Computed values

an O vacancy near the interface of amorphous ZrO2 on amorphous Al2O3 (0.6 Å into the amorphous ZrO2 from interface 1, total charge +1, reaction: H in the O vacancy → the vacancy + H on a nearby anion) was studied in HSE06 + transition-state theory with a kT/h prefactor (remark: one path at one site in one model; not checked against measurements), where its log10 kf (kf in s⁻¹, ZPE-corrected) at 125 °C equals -19.3, its log10 kf (kf in s⁻¹, ZPE-corrected) at 400 °C equals -5.9, its zero-point-corrected log10 of the reverse reaction rate in s⁻¹ at 125 °C equals 7.4 and its zero-point-corrected log10 of the reverse reaction rate in s⁻¹ at 400 °C equals 9.9.
Within HSE06 + transition-state theory with a kT/h prefactor, V_O near the a-Al2O3/β-Ga2O3(-201) interface (3.1 Å into the amorphous Al2O3 from interface 1, total charge +1, reaction: H in the O vacancy → the vacancy + H on a nearby anion) (remark: one path at one site in one model; the reactants have a lower arrangement; not checked against measurements) is found to have a log10 kf (kf in s⁻¹, ZPE-corrected) at 125 °C of -23.7 and a log10 kf (kf in s⁻¹, ZPE-corrected) at 400 °C of -8.5.
Within r2SCAN + transition-state theory with a kT/h prefactor, a dangling bond on a Si atom back-bonded to two Si atoms and one O atom near the HfO2/SiO2/Si(001) interface (model 2) (0.5 Å into the Si from interface 1, the upper (001) face of Si against SiO2, total charge +1, reaction: Si-H + H in a bond of the channel → bare Si + H2) (remark: one path at one site in one model; the same calculation in HSE06 missed its lab check) is found to have a log10 kf (kf in s⁻¹, ZPE-corrected) at 125 °C of -0.6, a log10 kf (kf in s⁻¹, ZPE-corrected) at 400 °C of 5.2, a zero-point-corrected log10 of the reverse reaction rate in s⁻¹ at 125 °C of 3.2 and a zero-point-corrected log10 of the reverse reaction rate in s⁻¹ at 400 °C of 7.4.
Within HISS + transition-state theory with a kT/h prefactor, regular network O atom close to the interface of amorphous Al2O3 on amorphous InGaZnO4 (2.4 Å into the amorphous InGaZnO4 from interface 1, total charge +1, reaction: O-H → H on another O, sought towards the channel's middle) (remark: one path at one site in one model; may include a change elsewhere in the stack; not checked against measurements) is found to have a log10 kf (kf in s⁻¹, ZPE-corrected) at 125 °C of 9.7 and a log10 kf (kf in s⁻¹, ZPE-corrected) at 400 °C of 11.2.
Within HISS + transition-state theory with a kT/h prefactor, a regular Si-O bond near the interface of nitrided SiO2 on Si(001) (0.9 Å into the amorphous SiO2 from interface 1, total charge 0, reaction: among the atoms of Si-O + H2, a step that breaks H-H and forms Si-H and O-H) (remark: one path at one site in one model; a more direct path may be much lower; not checked against measurements) is found to have a log10 kf (kf in s⁻¹, ZPE-corrected) at 125 °C of -27.5, a log10 kf (kf in s⁻¹, ZPE-corrected) at 400 °C of -10.8, a zero-point-corrected log10 of the reverse reaction rate in s⁻¹ at 125 °C of 5.6 and a zero-point-corrected log10 of the reverse reaction rate in s⁻¹ at 400 °C of 8.8.
a regular Hf-O bond near the interface of amorphous HfO2 on amorphous In2O3 (2.0 Å into the amorphous HfO2 from interface 1, total charge 0, reaction: among the atoms of Hf-O + HF, a step that breaks O-H and forms O-H) was studied in RPBE + transition-state theory with a kT/h prefactor (remark: one path at one site in one model; a more direct path may be much lower; not checked against measurements), where its log10 kf (kf in s⁻¹, ZPE-corrected) at 125 °C equals 4.2, its log10 kf (kf in s⁻¹, ZPE-corrected) at 400 °C equals 8.0, its zero-point-corrected log10 of the reverse reaction rate in s⁻¹ at 125 °C equals 8.8 and its zero-point-corrected log10 of the reverse reaction rate in s⁻¹ at 400 °C equals 10.7.
Ge dangling-bond defect of the Ge_2O≡Ge type near the interface of Al2O3 on Ge(001) (0.3 Å into the Ge from interface 2, the lower (001) face of Ge against Al2O3, total charge +1, reaction: among the atoms of Ge-H + H in a bond of the channel, a step that breaks Ge-H, Ge-H, Ge-H and O-Al and forms Ge-H, Ge-Ge and O-H) was studied in HISS + transition-state theory with a kT/h prefactor (remark: one path at one site in one model; a more direct path may be much lower; not checked against measurements), where its log10 kf (kf in s⁻¹, ZPE-corrected) at 125 °C equals 7.5, its log10 kf (kf in s⁻¹, ZPE-corrected) at 400 °C equals 9.9, its zero-point-corrected log10 of the reverse reaction rate in s⁻¹ at 125 °C equals -21.2 and its zero-point-corrected log10 of the reverse reaction rate in s⁻¹ at 400 °C equals -7.0.
Within r2SCAN + transition-state theory with a kT/h prefactor, a Si dangling bond (backed by two Ge and one O) near the interface of HfO2/SiO2 on Si0.75Ge0.25(001) strained to Si (0.4 Å into the Si0.75Ge0.25 from interface 4, the lower (001) face of Si0.75Ge0.25 against SiO2, total charge 0, reaction: Si-H + NH3 → Si-NH2 + H2) (remark: one path at one site in one model; not checked against measurements) is found to have a log10 kf (kf in s⁻¹, ZPE-corrected) at 125 °C of -19.5 and a log10 kf (kf in s⁻¹, ZPE-corrected) at 400 °C of -6.0.
regular network O atom close to the interface of amorphous HfO2 on amorphous InGaZnO4 (2.0 Å into the amorphous InGaZnO4 from interface 2, total charge +1, reaction: O-H → H on another O, sought towards the channel's middle) was studied in HISS + transition-state theory with a kT/h prefactor (remark: one path at one site in one model; may include a change elsewhere in the stack; more than one step, with one saddle converged; not checked against measurements), where its log10 kf (kf in s⁻¹, ZPE-corrected) at 125 °C equals 0.5, its log10 kf (kf in s⁻¹, ZPE-corrected) at 400 °C equals 5.8, its zero-point-corrected log10 of the reverse reaction rate in s⁻¹ at 125 °C equals -6.7 and its zero-point-corrected log10 of the reverse reaction rate in s⁻¹ at 400 °C equals 1.5.
a Si dangling bond (backed by two O and one Si) near the interface of SiO2 on Si0.75Ge0.25(110) strained to Si (1.4 Å into the amorphous SiO2 from interface 1, total charge +1, reaction: Si-H + H on an anion → bare Si + H2) was studied in r2SCAN + transition-state theory with a kT/h prefactor (remark: one path at one site in one model; the same calculation in HSE06 missed its lab check), where its log10 kf (kf in s⁻¹, ZPE-corrected) at 125 °C equals 10.6, its log10 kf (kf in s⁻¹, ZPE-corrected) at 400 °C equals 11.8, its zero-point-corrected log10 of the reverse reaction rate in s⁻¹ at 125 °C equals 9.2 and its zero-point-corrected log10 of the reverse reaction rate in s⁻¹ at 400 °C equals 11.0.
an N vacancy near the interface of SiO2 on the polar faces of GaN (1.3 Å into the GaN from interface 1, the Ga face, (0001), of GaN against SiO2, total charge +2, reaction: H in the N vacancy → the vacancy + H on a nearby anion) was studied in r2SCAN + transition-state theory with a kT/h prefactor (remark: one path at one site in one model; not checked against measurements), where its log10 kf (kf in s⁻¹, ZPE-corrected) at 125 °C equals -3.0, its log10 kf (kf in s⁻¹, ZPE-corrected) at 400 °C equals 3.7, its zero-point-corrected log10 of the reverse reaction rate in s⁻¹ at 125 °C equals -6.5 and its zero-point-corrected log10 of the reverse reaction rate in s⁻¹ at 400 °C equals 1.7.
a dangling bond on an As atom back-bonded to two Ga atoms close to the As-terminated GaAs(001)/Al2O3 interface (0.7 Å into the GaAs from interface 1, the upper As-terminated (001) face of GaAs against Al2O3, total charge 0, reaction: among the atoms of As• + H2O, a step that breaks O-H and forms As-H and Al-O) was studied in r2SCAN + transition-state theory with a kT/h prefactor (remark: one path at one site in one model; a more direct path may be much lower; the reactants have a lower arrangement; not checked against measurements), where its log10 kf (kf in s⁻¹, ZPE-corrected) at 125 °C equals 10.5 and its log10 kf (kf in s⁻¹, ZPE-corrected) at 400 °C equals 11.7.